Task: estimate the DFT-PBEsol result for 6-atom Ir cluster on the Cu(111) surface (no chemical reaction with the support) (remark: the same calculation in r2SCAN+rVV10 missed its lab check; a larger cell may hold a lower, longer shape).
Answer: energy of the heaped or upright form less the flat-lying form 1.46 eV

Q: What does HSE06+D3(BJ)//r²SCAN+rVV10 give for Co_6 cluster supported on a WSe2 monolayer (no chemical reaction with the support) (remark: the same calculation in r2SCAN+rVV10 missed its lab check; rests on an intact structure that is metastable against reacting with the surface; the program warned about an electronic state)?
A: The energy of the heaped or upright form less the flat-lying form is 0.81 eV.

Task: estimate the DFT-PBEsol result for a 2-atom Ag cluster on CH3-terminated Si(111), with one CH3 per top-layer Si atom (no chemical reaction with the support) (remark: the same calculation in r2SCAN+rVV10 missed its lab check; may include a change of the surface itself; the flat form may be barely stable, or a saddle).
Answer: energy of the heaped or upright form less the flat-lying form -0.20 eV

Task: estimate the HSE06+D3(BJ)//r²SCAN+rVV10 result for Ta_2 cluster supported on a WS2 monolayer (no chemical reaction with the support) (remark: the same calculation in r2SCAN+rVV10 missed its lab check; a much lower form may have been missed; rests on an intact structure that is metastable against reacting with the surface; the heaped form may be barely stable, or a saddle).
Answer: energy of the heaped or upright form less the flat-lying form 1.55 eV